First-principles data

Formula & Space group & Case & Functional & Remark & Result \\
\hline
tetragonal CrAsSiO & P4/nmm & - & DFT-HSE06 & doubtful & density of states within about 0.2 eV of the Fermi level 0.118 states/eV per atom \\
InTe & Fm-3m & -3% uniaxial strain along [111], other dimensions held & DFT-PBEsol & - & density of states within about 0.2 eV of the Fermi level 0.442 states/eV per atom; mean Fermi velocity 10.44 10⁵ m/s; energy relative to the unstrained cell 5.589 meV/atom; uniaxial stress, positive in tension -2.073 GPa \\
rhombohedral GeSi8C & R3m & P = 16 GPa & SG4 & - & density of states within about 0.2 eV of the Fermi level 0.141 states/eV per atom \\
hexagonal Al2B & P63/mmc & - & rVV10 & doubtful & density of states within about 0.2 eV of the Fermi level 0.402 states/eV per atom \\
cubic Ir7Rh & Fm-3m & - & MS2 & - & density of states within about 0.2 eV of the Fermi level 0.920 states/eV per atom \\
orthorhombic Ta2Nb2CN & Imm2 & - & DFT-r2SCAN & - & density of states within about 0.2 eV of the Fermi level 0.740 states/eV per atom; Drude plasma energy (mean over directions) 3.446 eV; resistivity times mean free path, ρλ (mean over directions) 12.63 10⁻¹⁶ Ω m² \\
Fe3Co4Ge & P4/mmm & - & DFT-r2SCAN & - & density of states within about 0.2 eV of the Fermi level 0.263 states/eV per atom; spin polarisation near the Fermi level 17.91 %; largest spin moment on one atom 3.160 μB \\
orthorhombic Sr2AgHg & Amm2 & - & DFT-HSE06 & - & density of states within about 0.2 eV of the Fermi level 0.592 states/eV per atom; mean Fermi velocity 5.169 10⁵ m/s; shear modulus (Hill average) 11.28 GPa; Young's modulus (Hill average) 29.64 GPa; Poisson's ratio (Hill average) 0.314; longitudinal speed of sound in a polycrystal 2.645 km/s \\
monoclinic TiB3N4 & Pm & - & DFT-r2SCAN & - & density of states within about 0.2 eV of the Fermi level 0.193 states/eV per atom \\
ZrTa2NbSi2 & Cm & - & WC & - & density of states within about 0.2 eV of the Fermi level 0.624 states/eV per atom \\
trigonal ZrMoSe3Te & P3m1 & - & DFT-HSE06 & - & density of states within about 0.2 eV of the Fermi level 0.255 states/eV per atom \\
trigonal TiReS3Se & P3m1 & - & r2SCAN+D3(BJ)+SOC & - & density of states within about 0.2 eV of the Fermi level 0.526 states/eV per atom; largest spin moment on one atom 0.497 μB; largest orbital moment on one atom, in size 0.139 μB \\
tetragonal TiAu & P4/mmm & - & DFT-HSE06 & - & density of states within about 0.2 eV of the Fermi level 0.896 states/eV per atom; mean Fermi velocity 5.625 10⁵ m/s \\
antiperovskite Mn3PtN & - & - & r2SCAN+rVV10 & not the ground state & density of states within about 0.2 eV of the Fermi level 0.448 states/eV per atom; spin polarisation near the Fermi level -36.32 %; largest spin moment on one atom 3.372 μB \\
orthorhombic TiNb2WN4 & Pmm2 & - & rVV10 & - & density of states within about 0.2 eV of the Fermi level 0.214 states/eV per atom \\
Si2CGe & Pmm2 & -2.25% uniaxial strain along [010], other dimensions held & GFN1-xTB (tight binding) & - & density of states within about 0.2 eV of the Fermi level 0.093 states/eV per atom; energy relative to the unstrained cell 4.486 meV/atom; uniaxial stress, positive in tension -3.986 GPa \\
Cu3Au-type Mg3In & - & - & WC & - & density of states within about 0.2 eV of the Fermi level 0.402 states/eV per atom; mean Fermi velocity 10.57 10⁵ m/s \\
ScBiS2 & C2/c & - & DFT-r2SCAN & - & density of states within about 0.2 eV of the Fermi level 0.120 states/eV per atom \\
hexagonal Sr2Hg2PAs & P-6m2 & - & rMS-RPBEl & - & density of states within about 0.2 eV of the Fermi level 0.445 states/eV per atom \\
rhombohedral InAl3N3As & R3m & - & PBEsol+D3(BJ) & - & density of states within about 0.2 eV of the Fermi level 0.142 states/eV per atom \\
tetragonal RuSn2 & I4/mcm & (110)-plane biaxial strain: -2% & DFT-HSE06 & - & density of states within about 0.2 eV of the Fermi level 0.464 states/eV per atom; energy relative to the unstrained cell 14.04 meV/atom; mean in-plane stress, positive in tension -5.976 GPa \\
tetragonal InSn & P4/mmm & P = 3 GPa & DFT-PBEsol & - & density of states within about 0.2 eV of the Fermi level 0.483 states/eV per atom; mean Fermi velocity 12.10 10⁵ m/s \\
orthorhombic CdPtSn2O6 & Cmmm & uniaxial strain ∥ [001]: -0.75% & rVV10 & - & density of states within about 0.2 eV of the Fermi level 0.076 states/eV per atom \\
hexagonal VMo3N4 & P-6m2 & shear strain of +2.4% between the [0001] and [1-100] directions & DFT-r2SCAN & - & density of states within about 0.2 eV of the Fermi level 0.348 states/eV per atom; energy relative to the unstrained cell 4.198 meV/atom; shear stress 5.867 GPa \\
A15 V3Ir & - & shear strain of +1.5% between the [001] and [110] directions & DFT-r2SCAN & - & density of states within about 0.2 eV of the Fermi level 0.515 states/eV per atom; energy relative to the unstrained cell 1.046 meV/atom; shear stress 1.665 GPa \\
rhombohedral TaS2 (tantalum disulfide) & R-3m & - & vdW-DF & - & density of states within about 0.2 eV of the Fermi level 0.602 states/eV per atom; mean Fermi velocity 4.523 10⁵ m/s \\
orthorhombic Sr2BiSb2 & Immm & - & DFT-PBEsol & - & density of states within about 0.2 eV of the Fermi level 0.411 states/eV per atom \\
hexagonal Ru6Ge2Si & P-6 & at the lattice parameters of Pd6Ge2Si & DFT-HSE06 & - & density of states within about 0.2 eV of the Fermi level 0.548 states/eV per atom \\
WC-type niobium nitride & P-6m2 & (10-10)-plane biaxial strain: -2% & DFT-HSE06 & - & density of states within about 0.2 eV of the Fermi level 0.039 states/eV per atom \\
hexagonal TiCoGe & P-62m & - & optB88-vdW & - & density of states within about 0.2 eV of the Fermi level 0.843 states/eV per atom; spin polarisation near the Fermi level 12.01 %; largest spin moment on one atom 0.283 μB \\
TiPd5P & P4/mmm & - & DFT-HSE06 & - & density of states within about 0.2 eV of the Fermi level 0.367 states/eV per atom; shear modulus (Hill average) 55.41 GPa; Young's modulus (Hill average) 151.5 GPa; elastic constant C11 235.2 GPa; elastic constant C12 195.3 GPa; elastic constant C13 140.8 GPa \\
cubic Mg2Sc6O & Fm-3m & - & DFT-PBEsol & - & density of states within about 0.2 eV of the Fermi level 1.074 states/eV per atom; shear modulus (Hill average) 43.07 GPa; Young's modulus (Hill average) 106.1 GPa; elastic constant C11 102.3 GPa; elastic constant C12 47.49 GPa; elastic constant C44 58.31 GPa \\